First-principles data

At the r²SCAN level, niobium germanide (Nb5Ge) (space group No. 65) shows a mean Bader charge (Nb) of 0.23 e and a mean Bader charge (Ge) of -1.14 e.